Simulation summary

Within DFT (PBEsol), randomly placed V vacancies in V3Si (Pm-3n) (6.2 per 100 lattice sites, or 8% of the V sites, begun with parallel moments) is found to have a shortest distance from Si to the nearest Si of 3.82 Å, a shortest distance from Si to the nearest V of 2.46 Å and a shortest distance from V to the nearest V of 2.23 Å.